We ran r2SCAN+SOC + Boltzmann transport with a constant mean free path on W<sub>2</sub>OsB<sub>2</sub> (Pnnm) (r2SCAN-optimized geometry with lattice parameters c < a < b) (remark: the same calculation in r2SCAN missed its lab check; the mean Hall coefficient's sign depends on the scattering that is assumed) and found that its ordinary Hall coefficient for B ∥ a and ω<sub>cτ</sub> ≪ 1 at 295 K (R<sub>H</sub> < 0 for electrons) is -0.229 ×10⁻¹⁰ m³/C, its ordinary Hall coefficient for B ∥ b and ω<sub>cτ</sub> ≪ 1 at 295 K (R<sub>H</sub> < 0 for electrons) is 0.887 ×10⁻¹⁰ m³/C, its ordinary weak-field Hall coefficient at 295 K with the field along the c axis (negative for electron-like carriers) is 0.728 ×10⁻¹⁰ m³/C and its directionally averaged low-field Hall coefficient R<sub>0</sub> at T = 295 K is 0.462 ×10⁻¹⁰ m³/C.